Computed values

rhombohedral beta-CuCNS, tungsten substitutional on copper, 1 of 8 replaced
functional: r2SCAN+rVV10
net spin moment of the cell: 1 μB
largest spin moment on one atom: 0.198 μB

columbite-type SnO₂, lithium substitutional on tin, 1 of 16 replaced
functional: LDA
net spin moment of the cell: 3 μB
largest spin moment on one atom: 0.493 μB

ZnTiN2 in I-42d, neutral Zn-on-Ti antisite, 40-atom cell
functional: r2SCAN+D3(BJ)-ATM
net spin moment of the cell: 2 μB
largest spin moment on one atom: 0.240 μB

B₆As₅Sb in Pm, neutral missing arsenic atom (site 1 of 5), 48 atoms/cell
functional: r2SCAN+D3(BJ)-ATM
net spin moment of the cell: 1 μB
largest spin moment on one atom: 0.300 μB

intermetallic NbCo₄Cu in F-43m, zinc substitutional on cobalt, 1 of 16 replaced
functional: r²SCAN
remark: doubtful
net spin moment of the cell: 20.38 μB

cesium iron bromide Cs₃FeBr₅ in I4/mcm, bismuth substitutional on iron, 1 of 4 replaced
functional: r²SCAN
net spin moment of the cell: 13 μB
largest spin moment on one atom: 3.530 μB

zinc sulfide ZnS in P3m1, iron substitutional on zinc (site 1 of 8), 1 of 24 replaced
functional: GGA-PBEsol
net spin moment of the cell: 4 μB
largest spin moment on one atom: 3.154 μB

kesterite Cu₂ZnGeS₄ in I-4, iridium substitutional on germanium, 1 of 4 replaced
functional: GGA-PBEsol
remark: doubtful
net spin moment of the cell: 0.987 μB
largest spin moment on one atom: 0.356 μB

yttrium scandium oxide YScO₂ in R-3m, bismuth substitutional on scandium, 1 of 7 replaced
functional: TM
remark: doubtful
net spin moment of the cell: 0.287 μB
largest spin moment on one atom: 0.026 μB

NiAs-type MgTe in P63/mmc, V substituting for Mg, 1 in 36
functional: r²SCAN
net spin moment of the cell: 3 μB
largest spin moment on one atom: 2.787 μB

Mn₃TeO₈ in P2, neutral missing oxygen atom (site 3 of 4), 24 atoms/cell
functional: HSE06
net spin moment of the cell: 22 μB
largest spin moment on one atom: 3.570 μB

Ba₃CaGe₂O₈ in P-3m1, chlorine substitutional on oxygen (2-fold site), 1 of 16 replaced
functional: SOGGA11
net spin moment of the cell: 1 μB
largest spin moment on one atom: 0.261 μB

BiN9 in P-1, neutral Bi vacancy, 40-atom cell
functional: r2SCAN+D3(BJ)
net spin moment of the cell: 3 μB
largest spin moment on one atom: 0.226 μB

CaMgTi2O6 in R3, Ga substituting for Mg, 1 in 4
functional: HLE17
net spin moment of the cell: 1 μB
largest spin moment on one atom: 0.177 μB

orthorhombic LaYO₃, cerium substitutional on lanthanum, 1 of 8 replaced
functional: GGA-PBEsol
net spin moment of the cell: 1 μB
largest spin moment on one atom: 0.906 μB

sulvanite-type Cu3VTe4 in P-43m, W substituting for V, 1 in 4
functional: WC
net spin moment of the cell: 1 μB
largest spin moment on one atom: 0.423 μB

Tl2Au4S3 in Pmmn, Ni substituting for Au (site 2 of 2), 1 in 16
functional: r²SCAN
net spin moment of the cell: 1 μB
largest spin moment on one atom: 0.801 μB

In₃PAs₂ in P6₃mc, neutral missing phosphorus atom, 36 atoms/cell
functional: r²SCAN
remark: doubtful
net spin moment of the cell: 0.334 μB
largest spin moment on one atom: 0.036 μB

FrNbOBr₄ in C2, neutral missing bromine atom (site 1 of 2), 35 atoms/cell
functional: optPBE-vdW
net spin moment of the cell: 1 μB
largest spin moment on one atom: 0.490 μB

cesium sodium manganese hydride Cs₂NaMnH₆ in P-3m1, neutral missing hydrogen atom, 30 atoms/cell
functional: r²SCAN
net spin moment of the cell: 9 μB
largest spin moment on one atom: 3.703 μB

stannite-type CuMn2InSe4 in I-42m, neutral Mn interstitial, 32-atom cell
functional: GGA-PBEsol
net spin moment of the cell: 5 μB
largest spin moment on one atom: 4.039 μB

Cs4In2SeCl9 in I4/mmm, middle pair
functional: GGA-PBEsol
net spin moment of the cell: 2 μB
largest spin moment on one atom: 0.556 μB
interaction energy of the pair (negative for attraction): -0.166 eV

calcium tin oxide Ca₆SnO₈ in Fm-3m, phosphorus substitutional on oxygen (6-fold site), 1 of 16 replaced
functional: r²SCAN
net spin moment of the cell: 0.999 μB
largest spin moment on one atom: 0.336 μB

PbCdZn2Se4 in I-4, Li substituting for Pb, 1 in 4
functional: HSE06
remark: doubtful
net spin moment of the cell: 0.000 μB
largest spin moment on one atom: 0.000 μB